DFT results

Sm-type dysprosium by r2SCAN meta-GGA → ħω_p 3.02 eV, √⟨v_F²⟩ 3.83 ×10⁵ m/s, figure of merit ρ0λ 21.4 ×10⁻¹⁶ Ω m², minimum plasma energy ħω_p 1.86 eV, largest principal value of ωp 3.46 eV, ρ × λ (best axis) 16.7 ×10⁻¹⁶ Ω m²
cubic Fr2KYBr6 [Fm-3m] by r2SCAN+rVV10 → mean Bader effective charge QB of Fr 0.89 e, mean Bader effective charge QB of K 0.82 e, mean Bader effective charge QB of Y 2.09 e, mean Bader effective charge QB of Br -0.78 e
tetragonal V3Cr2Al [P4/mmm] by r2SCAN meta-GGA (remark: With all its spins parallel, the crystal lies 26 meV per spin above this order in r2SCAN, which is far less than in the model. So its spins don't follow the model, and none of these values can be relied on) → average spin moment per Cr atom including induced moments 1.56 μB
orthorhombic Ba2AgZn [Amm2] by r2SCAN meta-GGA → DOS at the Fermi level 0.82 per eV per atom